Simulation summary

Zr$_{2}$TiAu (#123) (+1.6% isotropic strain within the (100) plane) was studied in PET-OMat-S (machine-learned potential) (remark: without LO-TO splitting), where its top optical phonon equals 230 cm-1.

Within r²SCAN, tantalum diphosphide (#12) is found to have a volume of 15.9 Å³/atom.